First-principles data

Q: What does B2GP-PLYP-D3(BJ)//ωB97X-D3(BJ) give for the gas-phase dissociative ionization e⁻ + ZnCpEt → ZnCp + C2H5⁺ + 2 e⁻ (remark: not checked against measurements)?
A: The thermochemical threshold at 0 K is 10.83 eV.

Task: estimate the ωB97M-V//ωB97X-D3(BJ) result for the production of NO⁻ plus Co(CO)2(PH3) by dissociative attachment of a free electron to vapor-phase Co(CO)2(NO)(PH3) (remark: not checked against measurements; spin-contaminated).
Answer: thermochemical threshold at 0 K 1.59 eV

Q: What does PBE0-D3(BJ)//ωB97X-D3(BJ) give for the gas-phase dissociative ionization e⁻ + HfF4(NCMe) → HfF4⁺ + MeCN + 2 e⁻ (NCMe: acetonitrile) (remark: not checked against measurements)?
A: The thermochemical threshold at 0 K is 14.65 eV.

Q: What does B2GP-PLYP-D3(BJ)//ωB97X-D3(BJ) give for the gas-phase ion-pair formation e⁻ + MoCp(NH2)2 → MoCp(NH2)⁺ + NH2⁻ + e⁻ (remark: not checked against measurements; a ground state's spin is unsure)?
A: The thermochemical threshold at 0 K is 8.47 eV.